(101) surface of α-cristobalite SiO₂ with 4.9 Q³ silanols/nm², band of the Si-O stretch of OH bonded to Si (mixed with the bend of OH bonded to Si; motion of the slab's own bonds; 10 modes per cell) at the reacting site before the step O-H* + HfCp2Cl2 → O-Hf(C5H5)2Cl* + HCl, lateral cell size 1.6 nm²; rev-vdW-DF2 (remark: such values missed their lab check in r2SCAN+rVV10); intensity-weighted harmonic frequency ΣI_iω_i/ΣI_i 902 cm^-1
reaction Ru(Me-amd)2(CO)2* → Ru(Me-amd)2(CO)* + CO* on Ru(10-15) precovered with 5.9 CO per nm², 1.69 nm² cell, Me-amd: N,N'-dimethylacetamidinate; harmonic transition-state theory on optB88-vdW//rev-vdW-DF2 (remark: the same calculation in rev-vdW-DF2 missed its lab check on clean surfaces' barriers; the saddle has no imaginary mode on a rigid slab; any barrier to entering the layer is left out; may be too fast, as any rise to the separated fragments isn't counted); base-10 logarithm of the reaction probability per incident gas molecule at 300 °C, if not blocked by the layer 0.0
fluorinated bixbyite In2O3(111), with 3.4 F per nm², ligand transfer F* + Zn(CH3)2 → CH3* + ZnF(CH3), which hands CH3 to a top In atom (originally bonded to 3 O and 3 F), 1.78 nm² cell; r2SCAN+rVV10 (remark: this method missed its lab check on barriers; a higher saddle may lie on the way; the barrier may be largely the molecule's release from another site); transition-state energy vs. reactants at infinite separation 0.18 eV; reverse barrier from the adsorbed products 0.86 eV
LiF(100) facet, reaction Li* + F* + Htfac(g) → Li vacancy + Li(tfac)(g) + HF(g) (tfac = trifluoroacetylacetonate) at a top Li atom (originally bonded to 5 F), lateral cell area of 1.18 nm²; r2SCAN+rVV10 (remark: this method missed its lab check on which materials etch); energy of the overall reaction per atom removed 3.31 eV
initially bare Ag(111), after adsorbing 6.9 S per nm², 0.86 nm² cell; r2SCAN+rVV10 (remark: a rebuilt layer, which a real surface needn't reach; from a provisional projection); mean ICOHP for S-Ag pairs where the added S binds to 7 Ag -0.90 eV; avg. S-Ag bond order from ICOBI, added S on 7 Ag 0.15
amorphous oxide of In and Ga in the atomic ratio 1:2, Ga atom (bonded to 4 O; 3.88 Å from the defect) (the lower in coupling of 2 such) at an O vacancy holding two H (charge +2; as one H on metal and a hydroxyl; the missing O was bonded to 3 Ga; nearest metals Ga at 2.0 Å, Ga at 2.1 Å, Ga at 2.3 Å, Ga at 2.8 Å and Ga at 3.1 Å); HSE06 on r2SCAN geometries (remark: such values missed their lab check; a learned potential made the glass); ⁷¹Ga QCC (C_Q) -10.3 MHz
reaction Ni(dmap)2* → Ni(dmap)* + dmap* on Al/Ni-terminated NiAl(110) precovered with 4.9 C2H5 per nm², 1.64 nm² cell, dmap: 1-dimethylamino-2-propoxide; harmonic transition-state theory on optB88-vdW//rev-vdW-DF2 (remark: the same calculation in rev-vdW-DF2 missed its lab check on clean surfaces' barriers; the layer rearranges into a higher form than its reference, and a lower one may exist; the saddle is mainly another motion than the bond's breaking; may be too fast, as any rise to the separated fragments isn't counted; DFT didn't follow the whole path); log10 k_fwd (s⁻¹) at 200 °C 3.4; log10 k_fwd (s⁻¹) at 300 °C 5.0; log10 k_fwd (s⁻¹) at 400 °C 6.2
ZnSe, complex of a missing selenium atom and hydrogen in an interstitial position (v(Se)–Hᵢ), most favourable atomic arrangement for each defect charge; r²SCAN (remark: not checked against measurements); (+/-) transition level above the valence band 1.59 eV; pressure coefficient of the (+1/-1) transition level relative to the valence band maximum -61 meV/GPa; ∂(E_CBM − ε(+1/-1))/∂P 126 meV/GPa
the gas-phase abstraction SiCl(CH3)3 + CF3 → SiCl(CH2)(CH3)2 + CHF3; r2SCAN-D4//ωB97X-D3(BJ) (remark: the same calculation in ωB97M-V missed its lab check on activation energies); activation enthalpy at 298 K relative to the separated reactants on the doublet surface 22.5 kJ/mol
VSi2 (space group P6222), Br trapped at a vacancy of V, Br next to 4 V and 8 Si, one Si atom moved from its own site to a site of V, including the vacancy's formation, Br taken from Br2 gas, removed V referred to the pure element; PBEsol on rescaled r2SCAN geometries (remark: not checked against measurements); heat of solution without zero-point correction 6.52 eV; solution energy with zero-point vibrational energy (ZPVE) evaluated at the r2SCAN level 6.55 eV
amorphous oxide of In and Ga in the atomic ratio 1:5, O atom (bonded to 1 In and 2 Ga; 2.82 Å from the defect) at interstitial H (charge +1; as a hydroxyl; nearest metals Ga at 2.4 Å, Ga at 2.5 Å, Ga at 2.9 Å, In at 3.0 Å and Ga at 3.1 Å); r²SCAN (remark: such values missed their lab check; a learned potential made the glass; includes a lasting rearrangement of the glass); ¹⁷O NMR quadrupolar coupling parameter C_Q 4.10 MHz; quadrupolar asymmetry parameter ηQ 0.43
gas-phase ligand exchange MoO2(acac)2 + BCl3 → MoO2(acac)Cl + BCl2OC(CH3)(CHC(CH3)(O)), acac: acetylacetonate; ωB97X-D3(BJ); ΔS‡ (298 K, 1 bar, singlet path, relative to separated reactants) -185.7 J/(mol K); ZPE contribution to the activation enthalpy ΔH‡ relative to separated reactants, singlet path 3.8 kJ/mol
adsorbate-free Al(111) surface, ordered monolayer of the alcohol C12H26O (R-OH → RO* + ½ H2, R = dodecyl), surface density 3.63 molecules per nm², 1 in each cell; rev-vdW-DF2 (remark: this kind of calculation missed its lab check); monolayer thickness (top atom of the uncoated surface to top atom of the molecules, excluding H) 12.1 Å
dangling bond of N3≡Ga• type near the SiO₂ interface with both polar faces of Al₀.₂₅Ga₀.₇₅N, 0.6 Å into the Al0.25Ga0.75N from interface 1, the metal face, (0001), of Al0.25Ga0.75N against SiO2, total charge 0, reaction: among the atoms of Ga-H + NH3, a step that breaks Ga-H, Ga-O and N-H and forms Al-N, Al-H, Ga-O and H-H; r2SCAN+rVV10 (remark: one path at one site in one model; the H2 is bound to the site; not checked against measurements); EFS − EIS 1.15 eV
TiC (space group No. 225), carbon-site rhodium (RhC); r²SCAN (remark: not checked against measurements); Rh impurity formation energy, referenced to bulk Rh and diamond 5.08 eV
hydroxylated ZnO(101̄0) surface of wurtzite with 3.0 terminal OH, 3.0 bridging OH and 3.0 H₂O molecules per nm², C atom (in C2H6In; bonded to 3 H and In; one of 2 alike) of the adsorbed product of the step O-H* + InMe3 → O-InMe2* + CH4, adsorbed at a surface density of 0.75 × 10¹⁴ per cm²; r2SCAN+rVV10 (remark: the product may have lower forms); C–H bond length 1.09 Å; C–In bond length 2.14 Å; height relative to the topmost heavy atom of the surface before adsorption 2.1 Å